Calculated properties

HSE06 with spin-orbit coupling gives BiScO3 (#161) an energy gap Eg from the HSE06 hybrid functional with spin–orbit interaction of 3.93 eV, a HSE06 spin splitting at the valence band maximum of 13 meV, a spin splitting at the bottom of the conduction band with the HSE06 hybrid functional of 236 meV, a linear spin-splitting coefficient at the conduction band minimum (HSE06) of 1.02 eV Å, a HSE06 Rashba fraction of the CBM spin texture of 71 % and a proportion of conduction band edge spin polarization along one axis, HSE06 hybrid functional of 92 %.